Simulation summary

We ran HSE06+BSE on ScAsO4 (space group I41/a) and found that its lowest direct exciton binding energy is 0.588 eV, its energy of the lowest optically active exciton is 5.384 eV and its n_BSE(589 nm) is 2.118.